Relaxed structures from a DFT study of Mg on Si's site at the Si core of the basal 90° Shockley partial in SiC (P63mc)

They can include metastable forms and reference structures, such as a clean host or a free molecule. Learned potentials proposed many of the starting structures, and made any amorphous part.

The defect in the dipole's cell (C448MgSi447), relaxed in r2SCAN:
896
Lattice="19.5527 -20.1928 -1.5565 17.7566 20.1928 1.5522 0 0 12.3107" pbc="T T T"
Si 8.973 -2.387 -0.185
C 8.887 -5.506 -0.063
C 26.392 -2.777 -0.082
C 17.59 -17.96 -0.012
Si 19.381 -17.339 -0.008
C 19.461 -15.447 -0.01
Si 15.951 -14.784 -0.011
Si 21.249 -14.823 -0.011
C 15.975 -12.898 -0.011
C 21.285 -12.923 -0.013
Si 14.208 -12.272 -0.011
Si 19.514 -12.287 -0.012
Si 24.854 -12.309 -0.019
C 14.203 -10.401 -0.012
C 19.517 -10.398 -0.012
C 24.863 -10.399 -0.014
Si 12.427 -9.79 -0.014
Si 17.74 -9.765 -0.011
Si 23.078 -9.761 -0.012
Si 28.43 -9.754 -0.015
C 12.407 -7.917 -0.019
C 17.712 -7.874 -0.01
C 23.061 -7.858 -0.01
C 28.437 -7.823 -0.008
Si 8.881 -7.355 -0.035
Si 14.166 -7.283 -0.012
Si 19.481 -7.244 -0.01
Si 24.841 -7.21 -0.009
Si 30.229 -7.198 -0.016
C 14.123 -5.406 -0.009
C 19.422 -5.355 -0.008
C 24.793 -5.319 -0.006
C 30.258 -5.277 -0.022
Si 10.641 -4.888 -0.019
Si 5.409 -4.814 -0.021
Si 15.867 -4.749 -0.006
Si 21.187 -4.713 -0.009
Si 32.084 -4.679 -0.014
Si 26.565 -4.618 -0.002
C 10.651 -3.057 -0.009
C 5.493 -2.928 -0.019
C 15.767 -2.858 0.001
C 21.067 -2.817 -0.013
C 32.207 -2.775 -0.033
Si 13.984 -2.254 0.003
Si 3.794 -2.239 0.011
Si 19.256 -2.203 -0.005
Si 24.616 -2.163 -0.017
Si 30.423 -2.085 -0.045
C 13.783 -0.366 0.027
C 19.052 -0.315 -0.002
C 36.018 -0.301 -0.004
C 4.059 -0.346 0.072
Si 5.936 0.243 0.123
Si 11.99 0.229 0.071
Si 27.229 0.506 0.366
Si 9.406 0.205 1.202
C 8.072 -3.03 1.363
Si 25.088 0.498 1.422
C 8.97 2.096 1.413
C 20.239 -17.979 1.534
C 22.124 -15.466 1.53
C 16.814 -15.426 1.528
Si 23.924 -14.85 1.522
Si 18.592 -14.805 1.528
C 13.327 -12.88 1.528
C 18.625 -12.911 1.527
C 23.954 -12.94 1.521
Si 16.86 -12.278 1.527
Si 22.179 -12.297 1.526
C 11.548 -10.412 1.526
C 16.858 -10.397 1.527
C 22.186 -10.401 1.527
C 27.538 -10.407 1.522
Si 9.771 -9.809 1.523
Si 15.082 -9.775 1.527
Si 20.404 -9.765 1.528
Si 25.759 -9.751 1.525
C 9.762 -7.945 1.511
C 15.057 -7.894 1.526
C 20.38 -7.867 1.53
C 25.756 -7.831 1.529
Si 11.526 -7.326 1.526
Si 16.818 -7.257 1.529
Si 22.155 -7.233 1.529
Si 27.541 -7.165 1.534
C 6.256 -5.459 1.516
C 11.505 -5.465 1.529
C 16.763 -5.373 1.532
C 22.097 -5.341 1.531
C 27.534 -5.229 1.545
Si 8.028 -4.879 1.457
Si 13.237 -4.787 1.529
Si 18.517 -4.729 1.532
Si 23.872 -4.692 1.533
Si 29.379 -4.633 1.533
C 2.893 -2.872 1.542
C 13.163 -2.896 1.541
C 18.401 -2.835 1.534
C 23.748 -2.797 1.534
C 29.696 -2.759 1.527
Si 6.374 -2.359 1.526
Si 11.393 -2.311 1.526
Si 16.603 -2.218 1.542
Si 21.928 -2.19 1.532
Si 33.134 -2.169 1.528
C 21.692 -0.301 1.53
C 33.37 -0.272 1.508
Si 19.893 0.323 1.54
Si 35.175 0.342 1.529
Si 29.992 0.451 1.519
C 19.727 2.217 1.542
Si 5.187 2.797 1.544
Si 10.754 2.759 1.515
Si 16.154 2.821 1.546
Si 21.471 2.859 1.54
Si 31.888 2.919 1.542
C 5.252 4.697 1.535
C 10.689 4.662 1.531
C 16.069 4.712 1.542
C 21.398 4.744 1.545
C 31.936 4.797 1.543
Si 7.059 5.31 1.508
Si 12.47 5.318 1.539
Si 17.839 5.354 1.543
Si 28.429 5.456 1.547
C 7.078 7.231 1.527
C 12.444 7.229 1.541
C 17.799 7.25 1.543
C 23.12 7.276 1.547
C 28.427 7.32 1.543
Si 10.654 7.858 1.538
Si 16.013 7.871 1.543
Si 21.343 7.883 1.544
Si 26.651 7.912 1.548
C 10.657 9.777 1.542
C 16.007 9.766 1.544
C 21.329 9.761 1.542
C 26.643 9.773 1.538
Si 14.229 10.405 1.544
Si 19.558 10.394 1.543
Si 24.867 10.38 1.54
C 24.864 12.247 1.535
C 14.251 12.313 1.547
C 19.572 12.285 1.544
Si 16.04 12.931 1.547
Si 21.347 12.896 1.542
C 16.098 14.826 1.549
C 21.39 14.778 1.543
Si 17.895 15.449 1.549
Mg 27.554 -2.175 1.595
C 11.154 -0.421 1.592
C 1.351 -0.317 1.552
C 16.389 -0.332 1.559
Si 3.158 0.303 1.568
Si 14.569 0.285 1.583
C 3.359 2.194 1.551
C 14.382 2.178 1.55
C 30.126 2.329 1.554
C 24.928 2.358 1.551
Si 26.676 2.977 1.595
C 26.671 4.834 1.571
Si 23.149 5.397 1.55
C 18.013 17.347 1.555
Si 16.266 17.996 1.551
C 28.285 -0.149 1.719
C 6.747 -0.524 1.758
C 8.278 -0.528 2.471
Si 8.808 -2.358 2.906
Si 8.88 -7.342 3.045
C 8.876 -5.482 3.02
Si 10.615 -4.832 3.049
C 24.4 -0.258 3.01
C 30.834 -0.224 3.034
Si 7.945 2.72 2.972
C 7.957 4.643 3.026
C 17.585 -17.961 3.069
Si 19.377 -17.339 3.071
C 19.458 -15.447 3.068
Si 15.956 -14.778 3.068
Si 21.246 -14.822 3.067
C 15.978 -12.896 3.067
C 21.283 -12.922 3.065
Si 14.21 -12.275 3.069
Si 19.513 -12.288 3.067
Si 24.856 -12.31 3.058
C 14.205 -10.404 3.067
C 19.517 -10.398 3.068
C 24.864 -10.4 3.063
Si 12.43 -9.795 3.064
Si 17.739 -9.767 3.068
Si 23.079 -9.761 3.066
Si 28.43 -9.753 3.062
C 12.414 -7.927 3.059
C 17.712 -7.876 3.068
C 23.062 -7.857 3.068
C 28.437 -7.823 3.071
Si 14.168 -7.284 3.063
Si 19.48 -7.245 3.069
Si 24.843 -7.208 3.068
Si 30.229 -7.198 3.073
C 14.126 -5.407 3.064
C 19.421 -5.356 3.072
C 24.797 -5.318 3.07
C 30.26 -5.279 3.084
Si 5.41 -4.82 3.065
Si 15.867 -4.747 3.071
Si 21.185 -4.714 3.071
Si 32.088 -4.685 3.076
Si 26.571 -4.613 3.106
C 5.498 -2.942 3.073
C 10.573 -2.937 3.056
C 15.763 -2.854 3.078
C 21.062 -2.821 3.073
C 32.22 -2.788 3.094
Si 3.789 -2.249 3.081
Si 13.975 -2.248 3.085
Si 19.253 -2.204 3.074
Si 24.646 -2.162 3.074
Si 30.449 -2.092 3.083
C 3.977 -0.351 3.111
C 13.697 -0.366 3.14
C 19.044 -0.317 3.074
C 36.011 -0.299 3.078
Si 5.769 0.24 3.146
Si 0.514 0.323 3.095
Si 17.245 0.31 3.086
Si 22.55 0.349 3.051
Si 32.589 0.382 3.064
C 6.072 2.131 3.067
C 11.663 2.121 3.086
C 17.071 2.204 3.082
C 22.359 2.24 3.08
C 32.727 2.27 3.08
C 27.542 2.367 3.149
Si 2.495 2.831 3.093
Si 13.454 2.784 3.09
Si 18.826 2.841 3.079
Si 24.078 2.918 3.097
Si 34.501 2.88 3.079
Si 29.293 3.002 3.088
C 13.378 4.683 3.08
C 18.742 4.728 3.081
C 24.035 4.791 3.097
C 29.305 4.852 3.084
Si 9.761 5.282 3.065
Si 15.158 5.336 3.082
Si 20.502 5.37 3.082
Si 25.786 5.437 3.104
Si 31.077 5.441 3.082
C 9.759 7.211 3.075
C 15.122 7.24 3.082
C 20.464 7.259 3.082
C 25.772 7.304 3.089
Si 7.978 7.866 3.069
Si 13.333 7.863 3.081
Si 18.684 7.876 3.082
Si 23.995 7.898 3.085
Si 29.311 7.919 3.082
C 13.331 9.77 3.083
C 18.672 9.764 3.082
C 23.983 9.765 3.079
Si 11.552 10.425 3.081
Si 16.899 10.399 3.083
Si 22.211 10.387 3.081
C 11.567 12.35 3.084
C 16.919 12.298 3.084
C 22.217 12.267 3.08
Si 18.7 12.917 3.084
Si 23.989 12.866 3.073
Si 13.364 12.957 3.084
C 18.756 14.807 3.087
C 13.412 14.861 3.086
Si 20.541 15.426 3.085
Si 15.224 15.471 3.087
C 15.342 17.37 3.089
Si 18.918 17.979 3.095
C 26.4 -2.775 3.245
Si 11.82 0.22 3.187
Si 27.892 0.55 3.415
Si 8.341 0.214 4.293
C 8.058 -3.009 4.496
Si 30.012 0.547 4.507
C 8.798 2.082 4.503
C 20.238 -17.978 4.609
C 22.123 -15.465 4.604
C 16.809 -15.432 4.607
Si 18.589 -14.808 4.608
Si 23.923 -14.848 4.597
C 13.324 -12.888 4.607
C 18.624 -12.913 4.606
C 23.954 -12.939 4.597
Si 16.858 -12.28 4.607
Si 22.179 -12.296 4.603
C 11.548 -10.411 4.603
C 16.857 -10.398 4.607
C 22.187 -10.398 4.606
C 27.538 -10.408 4.598
Si 9.771 -9.81 4.598
Si 15.082 -9.774 4.605
Si 20.406 -9.763 4.606
Si 25.758 -9.753 4.603
C 9.763 -7.947 4.584
C 15.056 -7.891 4.604
C 20.383 -7.865 4.608
C 25.755 -7.833 4.607
Si 11.525 -7.324 4.589
Si 16.817 -7.257 4.607
Si 22.16 -7.228 4.607
Si 27.541 -7.177 4.614
C 6.257 -5.465 4.597
C 11.503 -5.459 4.582
C 16.762 -5.372 4.61
C 22.106 -5.334 4.611
C 27.531 -5.255 4.63
Si 8.02 -4.87 4.556
Si 13.243 -4.798 4.603
Si 18.516 -4.729 4.61
Si 23.881 -4.674 4.608
Si 29.33 -4.602 4.606
C 2.896 -2.867 4.622
C 13.177 -2.918 4.613
C 18.399 -2.836 4.614
C 23.745 -2.773 4.622
C 29.336 -2.629 4.594
Si 11.412 -2.364 4.626
Si 6.378 -2.3 4.609
Si 16.603 -2.218 4.617
Si 21.921 -2.184 4.614
Si 33.149 -2.172 4.619
C 1.366 -0.317 4.643
C 16.402 -0.332 4.624
C 21.69 -0.297 4.585
C 33.376 -0.276 4.615
Si 14.593 0.287 4.641
Si 19.889 0.325 4.605
Si 35.175 0.342 4.621
Si 25.122 0.384 4.589
C 3.373 2.188 4.635
C 14.398 2.181 4.623
C 19.722 2.218 4.617
C 24.964 2.28 4.629
C 30.146 2.392 4.626
Si 10.685 2.686 4.599
Si 5.207 2.783 4.628
Si 16.162 2.824 4.621
Si 21.465 2.86 4.616
Si 31.904 2.943 4.621
C 10.656 4.621 4.61
C 5.26 4.687 4.616
C 16.073 4.714 4.62
C 21.396 4.746 4.621
C 26.667 4.828 4.647
C 31.944 4.812 4.62
Si 7.066 5.296 4.588
Si 12.453 5.298 4.616
Si 17.841 5.355 4.62
Si 23.143 5.409 4.625
Si 28.429 5.448 4.631
C 7.081 7.223 4.604
C 12.436 7.218 4.618
C 17.8 7.251 4.621
C 23.117 7.284 4.623
C 28.427 7.314 4.623
Si 10.652 7.859 4.614
Si 16.014 7.871 4.62
Si 21.34 7.886 4.621
Si 26.652 7.911 4.625
C 10.656 9.777 4.618
C 16.007 9.766 4.621
C 21.328 9.763 4.62
C 26.643 9.771 4.616
Si 14.229 10.408 4.62
Si 19.557 10.394 4.621
Si 24.868 10.381 4.617
C 14.251 12.316 4.622
C 19.572 12.285 4.622
C 24.866 12.251 4.612
Si 16.04 12.932 4.623
Si 21.346 12.895 4.62
C 16.098 14.827 4.626
C 21.39 14.777 4.622
Si 17.895 15.451 4.627
C 18.012 17.35 4.633
Si 16.264 17.996 4.632
Si 27.334 -2.091 4.66
C 6.596 -0.403 4.688
Si 3.186 0.298 4.668
Si 26.674 2.968 4.672
C 11.023 -0.534 4.837
C 26.911 -0.232 4.774
C 9.482 -0.555 5.513
Si 8.973 -2.387 5.971
C 17.587 -17.963 6.143
Si 19.379 -17.341 6.147
C 19.459 -15.449 6.146
Si 15.944 -14.792 6.145
Si 21.248 -14.823 6.145
C 15.971 -12.904 6.145
C 21.284 -12.922 6.143
Si 14.207 -12.273 6.144
Si 19.513 -12.288 6.144
Si 24.854 -12.309 6.136
C 14.203 -10.401 6.143
C 19.518 -10.397 6.145
C 24.863 -10.399 6.141
Si 12.427 -9.79 6.142
Si 17.74 -9.766 6.145
Si 23.082 -9.756 6.143
Si 28.432 -9.759 6.14
C 12.407 -7.917 6.136
C 17.713 -7.874 6.145
C 23.07 -7.846 6.146
C 28.441 -7.834 6.147
Si 8.881 -7.355 6.12
Si 14.166 -7.283 6.143
Si 19.482 -7.243 6.146
Si 24.853 -7.197 6.145
Si 30.231 -7.202 6.138
C 8.887 -5.506 6.092
C 14.123 -5.406 6.147
C 19.422 -5.354 6.149
C 30.259 -5.285 6.134
Si 10.641 -4.888 6.136
Si 5.41 -4.815 6.134
Si 15.866 -4.749 6.149
Si 21.186 -4.711 6.148
Si 32.081 -4.688 6.144
C 10.651 -3.057 6.146
C 5.494 -2.928 6.136
C 32.169 -2.78 6.14
Si 30.372 -2.116 6.124
C 24.253 -0.264 6.103
C 30.658 -0.219 6.092
Si 22.494 0.348 6.129
Si 32.517 0.375 6.133
C 11.69 2.122 6.142
Si 7.956 2.724 6.09
C 7.96 4.646 6.125
Si 9.761 5.285 6.144
Si 7.979 7.866 6.146
C 24.821 -5.285 6.151
Si 26.614 -4.616 6.184
C 15.765 -2.858 6.156
C 21.058 -2.816 6.152
Si 13.983 -2.254 6.158
Si 3.795 -2.239 6.166
Si 19.249 -2.202 6.154
Si 24.631 -2.131 6.165
C 13.782 -0.366 6.183
C 4.06 -0.347 6.227
C 19.05 -0.314 6.154
C 36.02 -0.302 6.154
Si 11.99 0.229 6.226
Si 0.509 0.324 6.169
Si 17.238 0.31 6.167
C 6.103 2.14 6.184
C 17.068 2.203 6.163
C 22.351 2.242 6.152
C 32.707 2.26 6.158
C 27.521 2.352 6.225
Si 2.492 2.834 6.168
Si 13.466 2.796 6.153
Si 18.826 2.839 6.159
Si 24.071 2.928 6.153
Si 34.491 2.872 6.16
Si 29.274 2.953 6.181
C 13.383 4.689 6.155
C 18.742 4.727 6.16
C 24.032 4.796 6.159
C 29.297 4.822 6.169
Si 15.161 5.339 6.157
Si 20.502 5.369 6.16
Si 25.785 5.438 6.179
Si 31.067 5.429 6.161
C 9.76 7.213 6.152
C 15.124 7.241 6.158
C 20.464 7.258 6.16
C 25.771 7.305 6.167
Si 13.334 7.862 6.156
Si 18.684 7.876 6.16
Si 23.994 7.898 6.162
Si 29.311 7.92 6.16
C 13.333 9.768 6.158
C 18.672 9.763 6.16
C 23.983 9.765 6.157
Si 11.554 10.419 6.158
Si 16.898 10.399 6.16
Si 22.211 10.387 6.158
C 11.573 12.338 6.161
C 16.919 12.298 6.162
C 22.217 12.266 6.158
Si 18.7 12.917 6.162
Si 23.99 12.863 6.153
Si 13.368 12.952 6.163
C 18.756 14.808 6.164
C 13.419 14.852 6.167
Si 20.541 15.428 6.163
Si 15.228 15.467 6.167
C 15.351 17.366 6.175
Si 18.92 17.979 6.176
C 26.564 -2.677 6.265
Si 5.936 0.243 6.278
Si 27.186 0.537 6.515
Si 9.406 0.205 7.357
C 8.072 -3.03 7.518
Si 8.028 -4.879 7.613
Si 25.075 0.526 7.57
C 8.97 2.096 7.568
C 20.24 -17.98 7.688
C 22.124 -15.466 7.684
C 16.811 -15.43 7.683
Si 23.924 -14.85 7.677
Si 18.59 -14.807 7.683
C 13.327 -12.881 7.684
C 18.624 -12.912 7.682
C 23.955 -12.94 7.676
Si 16.858 -12.28 7.682
Si 22.18 -12.295 7.681
C 11.548 -10.411 7.682
C 16.857 -10.398 7.682
C 22.188 -10.396 7.682
C 27.538 -10.409 7.677
Si 9.771 -9.809 7.679
Si 15.082 -9.776 7.682
Si 20.406 -9.762 7.683
Si 25.758 -9.753 7.68
C 9.762 -7.945 7.667
C 15.057 -7.894 7.681
C 20.384 -7.864 7.685
C 25.758 -7.832 7.684
Si 11.526 -7.326 7.681
Si 16.817 -7.257 7.684
Si 22.161 -7.227 7.685
Si 27.546 -7.187 7.689
C 6.256 -5.459 7.671
C 11.504 -5.465 7.684
C 16.761 -5.373 7.687
C 22.107 -5.333 7.686
C 27.552 -5.268 7.7
Si 13.236 -4.787 7.685
Si 18.514 -4.728 7.687
Si 23.883 -4.679 7.688
Si 29.38 -4.657 7.688
C 2.895 -2.873 7.697
C 13.163 -2.896 7.697
C 18.394 -2.835 7.69
C 23.76 -2.784 7.689
C 29.454 -2.757 7.689
Si 6.374 -2.359 7.681
Si 11.393 -2.311 7.681
Si 16.599 -2.218 7.697
Si 21.924 -2.183 7.687
Si 33.12 -2.175 7.684
C 11.154 -0.421 7.748
C 1.353 -0.317 7.707
C 16.388 -0.331 7.714
C 21.695 -0.296 7.684
C 33.369 -0.28 7.662
Si 3.159 0.302 7.723
Si 14.568 0.285 7.739
Si 19.892 0.325 7.695
Si 35.173 0.339 7.683
Si 29.937 0.4 7.684
C 3.36 2.194 7.707
C 14.382 2.178 7.705
C 19.727 2.218 7.697
C 30.092 2.291 7.714
C 24.919 2.377 7.707
Si 5.187 2.797 7.7
Si 10.754 2.759 7.67
Si 16.154 2.821 7.701
Si 21.471 2.861 7.696
Si 31.866 2.899 7.701
C 5.252 4.697 7.691
C 10.689 4.661 7.686
C 16.069 4.712 7.698
C 21.399 4.746 7.7
C 26.669 4.842 7.728
C 31.925 4.783 7.699
Si 7.059 5.31 7.664
Si 12.47 5.318 7.694
Si 17.839 5.354 7.698
Si 23.149 5.399 7.706
Si 28.428 5.459 7.704
C 7.079 7.231 7.681
C 12.445 7.228 7.696
C 17.799 7.249 7.698
C 23.12 7.278 7.702
C 28.427 7.321 7.698
Si 10.655 7.857 7.693
Si 16.013 7.87 7.698
Si 21.342 7.884 7.699
Si 26.651 7.913 7.703
C 10.658 9.775 7.696
C 16.007 9.765 7.699
C 21.329 9.762 7.698
C 26.643 9.773 7.693
Si 14.229 10.404 7.699
Si 19.558 10.394 7.699
Si 24.866 10.38 7.695
C 24.864 12.247 7.69
C 14.251 12.311 7.701
C 19.572 12.285 7.7
Si 16.041 12.93 7.702
Si 21.347 12.896 7.697
C 16.099 14.824 7.705
C 21.391 14.778 7.698
Si 17.895 15.449 7.705
C 18.014 17.346 7.713
Si 16.267 17.994 7.711
Si 27.652 -2.099 7.756
Si 26.669 2.988 7.757
C 6.747 -0.524 7.914
C 28.164 -0.239 7.88
C 8.278 -0.528 8.627
Si 8.808 -2.358 9.061
Si 7.945 2.72 9.127
C 17.586 -17.961 9.22
Si 19.377 -17.339 9.224
C 19.458 -15.447 9.222
Si 15.956 -14.778 9.223
Si 21.247 -14.822 9.221
C 15.978 -12.895 9.223
C 21.283 -12.921 9.219
Si 14.21 -12.275 9.223
Si 19.513 -12.287 9.221
Si 24.856 -12.311 9.213
C 14.205 -10.404 9.222
C 19.517 -10.397 9.221
C 24.865 -10.4 9.218
Si 12.43 -9.795 9.22
Si 17.739 -9.766 9.222
Si 23.082 -9.757 9.221
Si 28.432 -9.759 9.219
C 12.414 -7.927 9.215
C 17.712 -7.875 9.222
C 23.07 -7.847 9.223
C 28.44 -7.833 9.227
Si 8.88 -7.342 9.201
Si 14.168 -7.284 9.218
Si 19.481 -7.244 9.223
Si 24.853 -7.199 9.224
Si 30.231 -7.202 9.23
C 8.876 -5.482 9.175
C 14.126 -5.407 9.22
C 19.421 -5.356 9.225
C 24.822 -5.29 9.224
C 30.261 -5.285 9.24
Si 5.41 -4.82 9.22
Si 10.615 -4.832 9.205
Si 15.866 -4.747 9.226
Si 21.185 -4.712 9.224
Si 32.086 -4.695 9.23
Si 26.615 -4.62 9.228
C 5.499 -2.942 9.228
C 10.573 -2.937 9.212
C 15.761 -2.854 9.234
C 21.054 -2.82 9.219
C 32.186 -2.797 9.234
C 26.566 -2.686 9.206
Si 3.79 -2.249 9.236
Si 13.974 -2.248 9.241
Si 19.248 -2.203 9.226
Si 24.666 -2.134 9.199
Si 30.407 -2.116 9.23
C 19.045 -0.317 9.228
C 36.013 -0.301 9.23
C 24.409 -0.244 9.159
C 30.822 -0.247 9.175
Si 0.514 0.322 9.249
Si 17.245 0.31 9.241
Si 22.552 0.354 9.207
Si 32.573 0.367 9.211
C 6.073 2.131 9.223
C 11.663 2.121 9.242
C 17.071 2.204 9.237
C 22.358 2.242 9.237
C 32.718 2.259 9.232
Si 2.495 2.831 9.248
Si 13.454 2.783 9.245
Si 18.827 2.841 9.235
Si 34.495 2.874 9.233
Si 29.284 3.001 9.248
C 7.957 4.643 9.181
C 13.378 4.682 9.236
C 18.743 4.728 9.236
C 29.304 4.851 9.238
Si 9.761 5.282 9.22
Si 15.158 5.336 9.238
Si 20.502 5.37 9.238
Si 31.074 5.439 9.238
C 9.759 7.21 9.23
C 15.123 7.239 9.237
C 20.464 7.259 9.238
C 25.771 7.306 9.246
Si 7.978 7.865 9.225
Si 13.333 7.862 9.237
Si 18.684 7.876 9.237
Si 23.994 7.899 9.241
Si 29.311 7.919 9.238
C 13.332 9.769 9.238
C 18.673 9.763 9.237
C 23.983 9.765 9.235
Si 11.552 10.422 9.236
Si 16.899 10.399 9.238
Si 22.211 10.387 9.236
C 11.568 12.346 9.24
C 16.92 12.297 9.24
C 22.217 12.267 9.235
Si 18.7 12.916 9.239
Si 23.989 12.866 9.229
Si 13.366 12.953 9.239
C 18.756 14.806 9.242
C 13.413 14.854 9.241
Si 20.542 15.425 9.24
Si 15.224 15.467 9.243
C 15.334 17.368 9.245
C 3.977 -0.351 9.266
C 13.696 -0.365 9.296
Si 5.77 0.24 9.302
Si 11.819 0.22 9.343
C 27.536 2.371 9.302
Si 24.075 2.923 9.258
C 24.034 4.795 9.255
Si 25.785 5.44 9.262
Si 18.92 17.978 9.25
Si 27.88 0.559 9.6
Si 8.341 0.214 10.449
Si 29.992 0.548 10.638
C 9.763 -7.947 10.739
Si 11.525 -7.324 10.745
C 11.503 -5.459 10.738
Si 8.02 -4.87 10.712
C 8.058 -3.009 10.652
C 23.749 -2.774 10.732
Si 21.924 -2.184 10.749
C 21.693 -0.298 10.738
C 8.798 2.082 10.658
Si 7.066 5.296 10.743
C 20.238 -17.977 10.763
C 22.124 -15.464 10.759
C 16.813 -15.429 10.761
Si 18.592 -14.806 10.762
Si 23.923 -14.848 10.752
C 13.324 -12.886 10.762
C 18.625 -12.912 10.761
C 23.954 -12.939 10.752
Si 16.86 -12.278 10.761
Si 22.179 -12.296 10.757
C 11.548 -10.411 10.759
C 16.858 -10.396 10.761
C 22.187 -10.398 10.758
C 27.538 -10.408 10.755
Si 9.772 -9.81 10.754
Si 15.082 -9.774 10.76
Si 20.405 -9.763 10.76
Si 25.758 -9.753 10.758
C 15.056 -7.891 10.759
C 20.383 -7.865 10.761
C 25.755 -7.834 10.762
Si 16.817 -7.257 10.761
Si 22.16 -7.229 10.762
Si 27.54 -7.177 10.764
C 6.257 -5.465 10.753
C 16.762 -5.372 10.764
C 22.105 -5.334 10.761
C 27.529 -5.255 10.772
Si 13.243 -4.798 10.759
Si 18.516 -4.729 10.765
Si 23.881 -4.676 10.76
Si 29.329 -4.601 10.767
C 2.896 -2.867 10.777
C 13.177 -2.918 10.769
C 18.4 -2.836 10.768
C 29.335 -2.626 10.77
Si 11.412 -2.364 10.782
Si 6.378 -2.3 10.764
Si 16.604 -2.218 10.772
Si 33.151 -2.171 10.755
Si 27.328 -2.092 10.826
C 6.596 -0.403 10.843
C 1.366 -0.317 10.797
C 16.403 -0.332 10.779
C 33.38 -0.277 10.758
Si 3.186 0.298 10.823
Si 14.594 0.287 10.796
Si 19.891 0.325 10.76
Si 35.175 0.341 10.77
Si 25.121 0.381 10.757
C 3.373 2.188 10.79
C 14.398 2.181 10.779
C 19.722 2.218 10.773
C 24.965 2.279 10.787
C 30.151 2.396 10.775
Si 10.685 2.686 10.754
Si 5.207 2.783 10.783
Si 16.162 2.824 10.776
Si 21.466 2.86 10.774
Si 31.903 2.943 10.773
Si 26.676 2.966 10.829
C 10.656 4.621 10.766
C 5.259 4.687 10.771
C 16.073 4.714 10.775
C 21.396 4.746 10.777
C 26.667 4.828 10.803
C 31.946 4.813 10.775
Si 12.453 5.298 10.772
Si 17.841 5.355 10.775
Si 23.143 5.409 10.784
Si 28.429 5.448 10.786
C 7.081 7.223 10.76
C 12.437 7.217 10.773
C 17.8 7.25 10.776
C 23.117 7.284 10.78
C 28.427 7.315 10.778
Si 10.653 7.857 10.77
Si 16.014 7.871 10.775
Si 21.341 7.886 10.777
Si 26.652 7.911 10.782
C 10.658 9.775 10.774
C 16.007 9.766 10.776
C 21.328 9.763 10.775
C 26.642 9.771 10.771
Si 14.229 10.406 10.776
Si 19.557 10.394 10.776
Si 24.868 10.381 10.772
C 14.251 12.313 10.778
C 19.572 12.284 10.778
C 24.865 12.251 10.767
Si 16.041 12.93 10.778
Si 21.346 12.895 10.776
C 16.099 14.825 10.78
C 21.39 14.776 10.777
Si 17.895 15.45 10.781
C 18.013 17.349 10.786
Si 16.265 17.995 10.783
C 26.894 -0.24 10.941
C 11.023 -0.534 10.992
C 9.482 -0.555 11.669
C 30.687 -0.195 12.231
Si 7.956 2.724 12.246
C 24.25 -0.277 12.26
Si 0.508 0.324 12.324
Si 17.239 0.309 12.322
Si 22.497 0.343 12.289
Si 32.527 0.384 12.277
C 6.103 2.14 12.339
C 11.69 2.122 12.297
C 17.068 2.203 12.318
C 22.352 2.239 12.309
C 32.718 2.268 12.309
Si 2.492 2.835 12.323
Si 13.466 2.795 12.309
Si 18.826 2.838 12.315
Si 24.074 2.92 12.311
Si 34.498 2.875 12.312
Si 29.282 2.955 12.329
C 7.96 4.646 12.281
C 13.383 4.689 12.311
C 18.742 4.727 12.315
C 24.033 4.792 12.316
C 29.299 4.825 12.323
Si 9.761 5.285 12.3
Si 15.161 5.339 12.312
Si 20.502 5.369 12.316
Si 25.786 5.435 12.335
Si 31.07 5.431 12.315
C 9.76 7.213 12.307
C 15.124 7.241 12.313
C 20.464 7.258 12.316
C 25.771 7.303 12.323
Si 7.978 7.866 12.302
Si 13.334 7.862 12.311
Si 18.684 7.876 12.315
Si 23.995 7.898 12.318
Si 29.311 7.92 12.315
C 13.333 9.768 12.314
C 18.672 9.763 12.315
C 23.984 9.765 12.312
Si 11.554 10.419 12.314
Si 16.898 10.399 12.316
Si 22.211 10.386 12.314
C 11.573 12.338 12.319
C 16.919 12.298 12.318
C 22.217 12.266 12.313
Si 18.7 12.917 12.317
Si 23.99 12.863 12.308
Si 13.368 12.952 12.319
C 18.756 14.808 12.319
C 13.42 14.851 12.322
Si 20.541 15.428 12.319
Si 15.229 15.467 12.32
C 15.353 17.365 12.319
Si 18.92 17.979 12.33
C 27.53 2.343 12.375
